At the r2SCAN level, NiAl2 (space group Fm-3m) (on the lattice of PdAl2) (remark: doubtful: differences from other cells or methods may come from unequal k-meshes, smearings or other settings) shows a Voigt–Reuss–Hill shear modulus of 44.35 GPa, a Young's modulus E in the Hill approximation of 108.1 GPa, an elastic stiffness coefficient c11 of 120.8 GPa, an elastic stiffness coefficient c12 of 35.81 GPa and an elastic stiffness coefficient c44 of 45.63 GPa. According to MACE-MPA-0 (machine-learned potential), Hf2Zr2TiSe10 (space group R3m) has a Voigt–Reuss–Hill shear modulus of 41.49 GPa, a Young's modulus E in the Hill approximation of 107.1 GPa, an elastic stiffness coefficient c11 of 225.8 GPa, an elastic stiffness coefficient c12 of 55.39 GPa, an elastic stiffness coefficient c13 of 33.03 GPa and an elastic stiffness coefficient c33 of 117.2 GPa. At the MACE-MPA-0 (machine-learned potential) level, TiNbCu8 (space group P4/m) shows a Voigt–Reuss–Hill shear modulus of 43.80 GPa, a Young's modulus E in the Hill approximation of 119.4 GPa, an elastic stiffness coefficient c11 of 195.9 GPa, an elastic stiffness coefficient c12 of 124.6 GPa, an elastic stiffness coefficient c13 of 120.9 GPa and an elastic stiffness coefficient c33 of 183.1 GPa. According to MACE-MPA-0 (machine-learned potential), Fe3Ni (space group P4/mmm) has a Voigt–Reuss–Hill shear modulus of 68.74 GPa, a Young's modulus E in the Hill approximation of 183.3 GPa, an E − E(R-3m) of 0.27 meV/atom, a Poisson's ratio (Hill) of 0.334, a longitudinal wave velocity of the polycrystalline aggregate of 5.872 km s⁻¹ and a transverse wave speed cT in a polycrystalline solid of 2.934 km s⁻¹. According to PET-MAD-S 1.6 (machine-learned potential), BaSiF (space group R-3m) has a Voigt–Reuss–Hill shear modulus of 25.27 GPa, a Young's modulus E in the Hill approximation of 65.59 GPa, a Poisson's ratio (Hill) of 0.298, a longitudinal wave velocity of the polycrystalline aggregate of 4.436 km s⁻¹, a transverse wave speed cT in a polycrystalline solid of 2.379 km s⁻¹ and a Debye characteristic temperature from elastic data of 278.7 K. At the MACE-MPA-0 (machine-learned potential) level, Ba3Zn2Pb2Ge2 (space group Cm) shows a Voigt–Reuss–Hill shear modulus of 18.10 GPa, a Young's modulus E in the Hill approximation of 46.01 GPa, a Poisson's ratio (Hill) of 0.271, a longitudinal wave velocity of the polycrystalline aggregate of 3.003 km s⁻¹, a transverse wave speed cT in a polycrystalline solid of 1.683 km s⁻¹ and a Debye characteristic temperature from elastic data of 176.0 K. At the PET-OMat-S (machine-learned potential) level, ScAuPd4 (space group F-43m) shows a Voigt–Reuss–Hill shear modulus of 52.00 GPa, a Young's modulus E in the Hill approximation of 138.7 GPa, an elastic stiffness coefficient c11 of 194.5 GPa, an elastic stiffness coefficient c12 of 111.8 GPa, an elastic stiffness coefficient c44 of 60.59 GPa and a Poisson's ratio (Hill) of 0.334. According to r2SCAN, Ba2SrI6 (space group P-62m) has a Voigt–Reuss–Hill shear modulus of 10.83 GPa, a Young's modulus E in the Hill approximation of 28.42 GPa, an elastic stiffness coefficient c11 of 39.27 GPa, an elastic stiffness coefficient c12 of 21.92 GPa and an elastic stiffness coefficient c13 of 18.27 GPa. According to PET-OMat-S (machine-learned potential), Cu4NiAl5 (space group P4/mmm) has a Voigt–Reuss–Hill shear modulus of 27.66 GPa, a Young's modulus E in the Hill approximation of 77.17 GPa, an elastic stiffness coefficient c11 of 144.4 GPa, an elastic stiffness coefficient c12 of 121.9 GPa, an elastic stiffness coefficient c13 of 121.2 GPa and an elastic stiffness coefficient c33 of 119.0 GPa. According to PET-OMAD-S (machine-learned potential), ZnHg6Te7 (space group R3m) has a Voigt–Reuss–Hill shear modulus of 11.92 GPa, a Young's modulus E in the Hill approximation of 32.58 GPa, an elastic stiffness coefficient c11 of 60.86 GPa, an elastic stiffness coefficient c12 of 32.74 GPa, an elastic stiffness coefficient c13 of 27.64 GPa and an elastic stiffness coefficient c33 of 70.05 GPa. According to PET-OMat-S (machine-learned potential), Ba4Sn2As5 (space group P2/m) has a Voigt–Reuss–Hill shear modulus of 13.86 GPa, a Young's modulus E in the Hill approximation of 36.38 GPa, a Poisson's ratio (Hill) of 0.312, a longitudinal wave velocity of the polycrystalline aggregate of 3.074 km s⁻¹, a transverse wave speed cT in a polycrystalline solid of 1.607 km s⁻¹ and a Debye characteristic temperature from elastic data of 167.4 K. At the AM05 level, Cs4RbAuO2Se (space group P4/mmm) shows a Voigt–Reuss–Hill shear modulus of 9.02 GPa, a Young's modulus E in the Hill approximation of 23.75 GPa, an elastic stiffness coefficient c11 of 38.15 GPa, an elastic stiffness coefficient c12 of 9.11 GPa and an elastic stiffness coefficient c13 of 12.80 GPa. According to rVV10, C4H4Cl2HgN2 (space group C2/c) has a Voigt–Reuss–Hill shear modulus of 4.10 GPa, a Young's modulus E in the Hill approximation of 11.44 GPa, a Poisson's ratio (Hill) of 0.395, a longitudinal wave velocity of the polycrystalline aggregate of 2.630 km s⁻¹ and a transverse wave speed cT in a polycrystalline solid of 1.096 km s⁻¹. According to PBEsol, NbAs2 (space group C2/m) (started as C2) has a Voigt–Reuss–Hill shear modulus of 97.79 GPa, a Young's modulus E in the Hill approximation of 237.8 GPa, an E − E(C2/m) of 0.00 meV/atom, a Poisson's ratio (Hill) of 0.216, a longitudinal wave velocity of the polycrystalline aggregate of 5.963 km s⁻¹ and a transverse wave speed cT in a polycrystalline solid of 3.588 km s⁻¹. At the PET-OMat-S (machine-learned potential) level, TaMoIrRh (space group Pmmm) (on the lattice of WMoIrRh) shows a Voigt–Reuss–Hill shear modulus of 122.8 GPa, a Young's modulus E in the Hill approximation of 325.4 GPa, a Poisson's ratio (Hill) of 0.324, a longitudinal wave velocity of the polycrystalline aggregate of 5.456 km s⁻¹, a transverse wave speed cT in a polycrystalline solid of 2.781 km s⁻¹ and a Debye characteristic temperature from elastic data of 376.6 K. According to EAM (force field), W5Ag3 (space group C2/m) has a Voigt–Reuss–Hill shear modulus of 87.06 GPa, a Young's modulus E in the Hill approximation of 233.3 GPa, a Poisson's ratio (Hill) of 0.340, a longitudinal wave velocity of the polycrystalline aggregate of 4.857 km s⁻¹, a transverse wave speed cT in a polycrystalline solid of 2.392 km s⁻¹ and a Debye characteristic temperature from elastic data of 311.3 K. According to GFN1-xTB (tight binding), AlB4N5 (space group I-4) has a Voigt–Reuss–Hill shear modulus of 217.5 GPa, a Young's modulus E in the Hill approximation of 524.9 GPa, an elastic stiffness coefficient c11 of 555.4 GPa, an elastic stiffness coefficient c12 of 147.1 GPa and an elastic stiffness coefficient c13 of 186.5 GPa. At the r2SCAN level, Rb3ClBr2 (space group P-3m1) (on the lattice of Cs3ClBr2) shows a Voigt–Reuss–Hill shear modulus of 5.02 GPa, a Young's modulus E in the Hill approximation of 11.60 GPa, an elastic stiffness coefficient c11 of 12.19 GPa, an elastic stiffness coefficient c12 of 2.36 GPa and an elastic stiffness coefficient c13 of 2.31 GPa. According to PET-OMAD-S (machine-learned potential), NbTe (space group P63/mmc) has a Voigt–Reuss–Hill shear modulus of 65.55 GPa, a Young's modulus E in the Hill approximation of 167.2 GPa, an elastic stiffness coefficient c11 of 162.3 GPa, an elastic stiffness coefficient c12 of 75.85 GPa, an elastic stiffness coefficient c13 of 117.4 GPa and an elastic stiffness coefficient c33 of 215.4 GPa. At the r2SCAN level, Ba3Mo2O9 (space group R-3m) shows a Voigt–Reuss–Hill shear modulus of 57.54 GPa, a Young's modulus E in the Hill approximation of 145.8 GPa, an elastic stiffness coefficient c11 of 210.7 GPa, an elastic stiffness coefficient c12 of 69.53 GPa and an elastic stiffness coefficient c13 of 56.21 GPa. According to PET-MAD-S 1.6 (machine-learned potential), NbSbO5 (space group P4/nmm) has a Voigt–Reuss–Hill shear modulus of 44.99 GPa, a Young's modulus E in the Hill approximation of 117.5 GPa, an elastic stiffness coefficient c11 of 188.8 GPa, an elastic stiffness coefficient c12 of 92.01 GPa, an elastic stiffness coefficient c13 of 60.36 GPa and an elastic stiffness coefficient c33 of 130.9 GPa. At the MACE-MPA-0+D3(BJ) (machine-learned potential) level, In2Al3PAs4 (space group Imm2) shows a Voigt–Reuss–Hill shear modulus of 29.80 GPa, a Young's modulus E in the Hill approximation of 79.16 GPa, a Poisson's ratio (Hill) of 0.328, an empirical Vickers hardness estimate of 4.499 GPa, a longitudinal wave velocity of the polycrystalline aggregate of 5.162 km s⁻¹ and a transverse wave speed cT in a polycrystalline solid of 2.610 km s⁻¹. According to CHGNet 0.3.0 (machine-learned potential), Ga2Te3 (space group Imm2) has a Voigt–Reuss–Hill shear modulus of 2.13 GPa, a Young's modulus E in the Hill approximation of 6.12 GPa, a Poisson's ratio (Hill) of 0.436, a longitudinal wave velocity of the polycrystalline aggregate of 1.848 km s⁻¹, a transverse wave speed cT in a polycrystalline solid of 0.623 km s⁻¹ and a Debye characteristic temperature from elastic data of 66.74 K. In experiments on Ga2Te3 (zinc-blende, F-43m), the Debye temperature is 245 K (polycrystal, from elastic constants, sound velocities). At the PET-OMat-S (machine-learned potential) level, Ti3C2N (space group Immm) shows a Voigt–Reuss–Hill shear modulus of 177.4 GPa, a Young's modulus E in the Hill approximation of 429.8 GPa, a Poisson's ratio (Hill) of 0.211, a longitudinal wave velocity of the polycrystalline aggregate of 9.812 km s⁻¹, a transverse wave speed cT in a polycrystalline solid of 5.937 km s⁻¹ and a Debye characteristic temperature from elastic data of 907.2 K. At the WC level, ZrPo (space group P63/mmc) shows a Voigt–Reuss–Hill shear modulus of 47.34 GPa, a Young's modulus E in the Hill approximation of 119.8 GPa, an elastic stiffness coefficient c11 of 128.7 GPa, an elastic stiffness coefficient c12 of 45.69 GPa, an elastic stiffness coefficient c13 of 68.26 GPa and an elastic stiffness coefficient c33 of 154.4 GPa. At the MACE-MPA-0 (machine-learned potential) level, Sc3AuGa3Ge2 (space group P-62m) (on the lattice of Sc3NiGa3Ge2) shows a Voigt–Reuss–Hill shear modulus of 48.93 GPa, a Young's modulus E in the Hill approximation of 131.8 GPa, an elastic stiffness coefficient c11 of 190.2 GPa, an elastic stiffness coefficient c12 of 124.7 GPa, an elastic stiffness coefficient c13 of 113.8 GPa and an elastic stiffness coefficient c33 of 210.6 GPa. According to PET-OMat-S (machine-learned potential), FeBiTe (space group P21/c) has a Voigt–Reuss–Hill shear modulus of 52.36 GPa, a Young's modulus E in the Hill approximation of 131.2 GPa, a Poisson's ratio (Hill) of 0.253, a longitudinal wave velocity of the polycrystalline aggregate of 3.997 km s⁻¹, a transverse wave speed cT in a polycrystalline solid of 2.298 km s⁻¹ and a Debye characteristic temperature from elastic data of 271.6 K. At the PET-OMat-S (machine-learned potential) level, FeIr3 (space group Pm-3m) (on the lattice of UIr3) shows a Voigt–Reuss–Hill shear modulus of 85.98 GPa, a Young's modulus E in the Hill approximation of 147.5 GPa, an elastic stiffness coefficient c11 of 122.3 GPa, an elastic stiffness coefficient c12 of -3.69 GPa, an elastic stiffness coefficient c44 of 105.9 GPa and a Poisson's ratio (Hill) of -0.142. At the PET-OMat-S (machine-learned potential) level, Sn3Si4C3 (space group R3m) shows a Voigt–Reuss–Hill shear modulus of 45.95 GPa, a Young's modulus E in the Hill approximation of 116.7 GPa, an elastic stiffness coefficient c11 of 133.8 GPa, an elastic stiffness coefficient c12 of 41.73 GPa, an elastic stiffness coefficient c13 of 60.26 GPa and an elastic stiffness coefficient c33 of 186.8 GPa. At the MACE-MPA-0 (machine-learned potential) level, Zr3NbMn4 (space group Pmmm) shows a Voigt–Reuss–Hill shear modulus of 63.97 GPa, a Young's modulus E in the Hill approximation of 165.1 GPa, a Poisson's ratio (Hill) of 0.290, a longitudinal wave velocity of the polycrystalline aggregate of 5.325 km s⁻¹, a transverse wave speed cT in a polycrystalline solid of 2.896 km s⁻¹ and a Debye characteristic temperature from elastic data of 382.1 K. According to PET-MAD-S 1.6 (machine-learned potential), Zn3Hg5Se4Te4 (space group P3m1) (Cm order with 50% unlike pairs) has a Voigt–Reuss–Hill shear modulus of 15.89 GPa, a Young's modulus E in the Hill approximation of 42.72 GPa, an E_rel (reference: Cm ordering, 58% unlike pairs) of -6.172 meV/atom, a Poisson's ratio (Hill) of 0.345, a longitudinal wave velocity of the polycrystalline aggregate of 3.086 km s⁻¹ and a transverse wave speed cT in a polycrystalline solid of 1.503 km s⁻¹. At the rVV10 level, B3N2As (space group R32) shows a Voigt–Reuss–Hill shear modulus of 35.62 GPa, a Young's modulus E in the Hill approximation of 88.55 GPa, an elastic stiffness coefficient c11 of 316.4 GPa, an elastic stiffness coefficient c12 of 43.19 GPa and an elastic stiffness coefficient c13 of 8.96 GPa.